formula; case; method; remark; result
alpha-Al₂O₃; C substitutional on Al adjacent to an O self-interstitial (C_Al–Oᵢ), q = 0, S = 1/2, approximately C1 symmetry; r2SCAN on HSE06 geometries; this charge is never the stable one; "total spin population on the Al atoms -0.01 electrons; total spin population on the C atoms 0.06 electrons; total spin population on the O atoms 0.95 electrons"
AlN; C substitutional on N adjacent to a vacant Al site (C_N–Va_Al), charge state -1, total spin 1/2, point group approx. Cs; PBEsol on HSE06 geometries; this charge is never the stable one; "total spin population on the Al atoms 0.02 electrons; total spin population on the C atoms 0.01 electrons; total spin population on the N atoms 0.96 electrons"